Simulation summary

Ca3Sn in Pm-3m by DFT-r2SCAN → v$_{F}$ (rms) 2.50 10⁵ m/s
SrPtZn$_{4}$ in P-6m2, #187 by DFT-r2SCAN → v$_{F}$ (rms) 6.58 10⁵ m/s, ħω_p,a 4.75 eV, plasma frequency along the b axis 4.75 eV, plasma frequency along the c axis 6.96 eV
ThRu$_{2}$Al$_{10}$ in Cmcm, #63 by DFT-r2SCAN → v$_{F}$ (rms) 4.02 10⁵ m/s, ħω_p,a 1.88 eV, plasma frequency along the b axis 2.29 eV, plasma frequency along the c axis 2.34 eV
Sc$_{2}$Zn$_{3}$ in I4/mmm, #139 by DFT-r2SCAN → v$_{F}$ (rms) 5.14 10⁵ m/s, ħω_p,a 4.31 eV, plasma frequency along the b axis 4.31 eV, plasma frequency along the c axis 2.79 eV
Cu$_{3}$In in P6$_{3}$/mmc, #194 by DFT-r2SCAN → v$_{F}$ (rms) 10.58 10⁵ m/s, ħω_p,a 7.96 eV, plasma frequency along the b axis 7.96 eV, plasma frequency along the c axis 8.36 eV
ZnAl$_{4}$ in R-3m, #166 by DFT-r2SCAN → v$_{F}$ (rms) 14.30 10⁵ m/s, ħω_p,a 10.68 eV, plasma frequency along the b axis 10.68 eV, plasma frequency along the c axis 10.49 eV
Ag6Au3In in P21/m by DFT-r2SCAN → v$_{F}$ (rms) 10.46 10⁵ m/s, ħω_p,a 5.98 eV, plasma frequency along the b axis 6.71 eV, plasma frequency along the c axis 6.47 eV
SrRh$_{3}$As$_{2}$ in C2/m, #12 by DFT-r2SCAN → v$_{F}$ (rms) 2.85 10⁵ m/s, ħω_p,a 2.22 eV, plasma frequency along the b axis 3.06 eV, plasma frequency along the c axis 1.46 eV
ordered Zr$_{0.25}$Ti$_{0.75}$N in Pm-3m, #221 by DFT-r2SCAN → v$_{F}$ (rms) 7.19 10⁵ m/s, ħω_p,a 7.47 eV, plasma frequency along the b axis 7.47 eV, plasma frequency along the c axis 7.47 eV
Sr$_{3}$Nb$_{5}$O$_{15}$ in C2/m, #12 by DFT-r2SCAN → v$_{F}$ (rms) 4.60 10⁵ m/s, ħω_p,a 2.56 eV, plasma frequency along the b axis 2.58 eV, plasma frequency along the c axis 2.56 eV
Sc$_{2}$AsSe in P6$_{3}$/mmc, #194 by DFT-r2SCAN → v$_{F}$ (rms) 4.35 10⁵ m/s, ħω_p,a 4.19 eV, plasma frequency along the b axis 4.19 eV, plasma frequency along the c axis 1.91 eV
Na$_{4}$Au$_{3}$Ga in I4/mcm, #140 by DFT-r2SCAN → v$_{F}$ (rms) 6.09 10⁵ m/s, ħω_p,a 2.56 eV, plasma frequency along the b axis 2.56 eV, plasma frequency along the c axis 4.48 eV
spinel CuRh$_{2}$Se$_{4}$ by DFT-r2SCAN → v$_{F}$ (rms) 1.85 10⁵ m/s, ħω_p,a 1.91 eV, plasma frequency along the b axis 1.91 eV, plasma frequency along the c axis 1.91 eV
Mg2Pd3In in R-3m by DFT-r2SCAN → v$_{F}$ (rms) 7.25 10⁵ m/s, ħω_p,a 4.10 eV, plasma frequency along the b axis 4.10 eV, plasma frequency along the c axis 5.98 eV
titanium phosphide in Fm-3m, #225 by DFT-r2SCAN → v$_{F}$ (rms) 5.59 10⁵ m/s, ħω_p,a 5.80 eV, plasma frequency along the b axis 5.80 eV, plasma frequency along the c axis 5.80 eV
YZrN$_{2}$ in R-3m, #166 by DFT-r2SCAN → v$_{F}$ (rms) 8.89 10⁵ m/s, ħω_p,a 5.93 eV, plasma frequency along the b axis 5.93 eV, plasma frequency along the c axis 6.35 eV
Hf$_{3}$Sn in I4/mmm, #139 by DFT-r2SCAN → v$_{F}$ (rms) 4.93 10⁵ m/s, ħω_p,a 4.14 eV, plasma frequency along the b axis 4.14 eV, plasma frequency along the c axis 3.48 eV
Y$_{2}$Se in R-3m, #166 by DFT-r2SCAN → v$_{F}$ (rms) 2.88 10⁵ m/s, ħω_p,a 2.04 eV, plasma frequency along the b axis 2.04 eV, plasma frequency along the c axis 2.37 eV
rock salt scandium monosulfide by DFT-r2SCAN → v$_{F}$ (rms) 7.66 10⁵ m/s, ħω_p,a 6.71 eV, plasma frequency along the b axis 6.71 eV, plasma frequency along the c axis 6.71 eV
ScAu$_{3}$ in Pmmn, #59 by DFT-r2SCAN → v$_{F}$ (rms) 6.53 10⁵ m/s, ħω_p,a 5.22 eV, plasma frequency along the b axis 5.12 eV, plasma frequency along the c axis 3.96 eV
HfMoRe$_{2}$ in Fm-3m, #225 by DFT-r2SCAN → v$_{F}$ (rms) 5.19 10⁵ m/s, ħω_p,a 3.56 eV, plasma frequency along the b axis 3.56 eV, plasma frequency along the c axis 3.56 eV
Ti5Ga2C3 in R-3m by DFT-r2SCAN → v$_{F}$ (rms) 4.56 10⁵ m/s, ħω_p,a 4.20 eV, plasma frequency along the b axis 4.20 eV, plasma frequency along the c axis 1.33 eV
Ti$_{4}$VN$_{4}$ in I4/m, #87 by DFT-r2SCAN → v$_{F}$ (rms) 3.71 10⁵ m/s, ħω_p,a 3.51 eV, plasma frequency along the b axis 3.51 eV, plasma frequency along the c axis 3.50 eV
Ba$_{4}$SI$_{3}$ in P2/c, #13 by DFT-r2SCAN → v$_{F}$ (rms) 4.13 10⁵ m/s, ħω_p,a 2.00 eV, plasma frequency along the b axis 2.23 eV, plasma frequency along the c axis 2.64 eV
HfMoN$_{2}$ in Pnma, #62 by DFT-r2SCAN → v$_{F}$ (rms) 3.85 10⁵ m/s, ħω_p,a 2.76 eV, plasma frequency along the b axis 3.80 eV, plasma frequency along the c axis 2.53 eV
Cu3Ge in Pm-3m by DFT-r2SCAN → v$_{F}$ (rms) 10.76 10⁵ m/s, ħω_p,a 8.53 eV, plasma frequency along the b axis 8.53 eV, plasma frequency along the c axis 8.53 eV
Sr2Rh3Sn in R-3m by DFT-r2SCAN → v$_{F}$ (rms) 4.60 10⁵ m/s, ħω_p,a 3.51 eV, plasma frequency along the b axis 3.51 eV, plasma frequency along the c axis 4.51 eV
MgAg2Cd in Fm-3m by DFT-r2SCAN → v$_{F}$ (rms) 14.45 10⁵ m/s, ħω_p,a 8.73 eV, plasma frequency along the b axis 8.73 eV, plasma frequency along the c axis 8.73 eV
PdAu4In2 in Cmmm by DFT-r2SCAN → v$_{F}$ (rms) 8.32 10⁵ m/s, ħω_p,a 5.43 eV, plasma frequency along the b axis 6.00 eV, plasma frequency along the c axis 5.97 eV
Al$_{3}$Si in Pm-3m, #221 by DFT-r2SCAN → v$_{F}$ (rms) 14.48 10⁵ m/s
BaNb$_{5}$O$_{8}$ in P4/m, #83 by DFT-r2SCAN → v$_{F}$ (rms) 4.49 10⁵ m/s, ħω_p,a 2.10 eV, plasma frequency along the b axis 2.10 eV, plasma frequency along the c axis 2.71 eV
SrPt2 in Fd-3m by DFT-r2SCAN → v$_{F}$ (rms) 4.66 10⁵ m/s, ħω_p,a 4.44 eV, plasma frequency along the b axis 4.44 eV, plasma frequency along the c axis 4.44 eV